Simulation summary

| compound | method | remark | result |
|---|---|---|---|
| single Rh dopant replacing a host atom 0.7 Å under the Mo(111) surface | RPBE on rescaled rev-vdW-DF2 geometries | the same calculation in rev-vdW-DF2 missed its lab check on pure metals | ΔE_sub (Rh from Rh(s), Mo to Mo(s)) -0.21 eV; seg. energy (ref. like site at depth 5.2 Å, negative favors this site) -0.84 eV |
| Sc in place of one Ru atom 4.2 Å below the Al/Ru-terminated RuAl(110) surface | BEEF-vdW on rescaled rev-vdW-DF2 geometries | the same calculation in rev-vdW-DF2 missed its lab check on pure metals | ΔE_sub (Sc from Sc(s), Ru to Ru(s)) 0.32 eV |